Simulation summary

Calculations on orthorhombic ordered Hf₀.₂₅Ti₀.₇₅O₂ in C222 with HSE06 yield a theoretical direct gap Eg,dir of 3.770 eV.